{"formula": "LiNa5C6(0 1 0) surface", "sg": "Imm2", "case": "18.2 Å thick", "xc": "GGA-PBEsol", "ionization energy [eV]": 4.69}
{"formula": "Al4CuRu", "sg": "P4/mmm", "case": "Ru_Al[0], 24-site supercell, all Δμ = 0 relative to the elemental phases", "xc": "PET-MAD-S 1.6 (machine-learned potential)", "defect formation energy [eV]": 1.07}